DFT results

- KNa2CuO2 (space group I4mm), at 12 GPa: r2SCAN meta-GGA lattice constant a 4.341 Å, lattice constant c 8.668 Å, density 3.671 g/cm³, mean distance to the nearest neighbour 2.042 Å, shortest distance from O to its first shell of neighbours 1.753 Å, longest distance from O to its first shell of neighbours 1.753 Å
- ZrSiC2 (space group P3m1, trigonal): r2SCAN meta-GGA lattice constant a 3.379 Å, lattice constant c 5.408 Å, density 4.451 g/cm³, mean distance to the nearest neighbour 1.954 Å, shortest distance from Si to its first shell of neighbours 1.852 Å, longest distance from Si to its first shell of neighbours 2.016 Å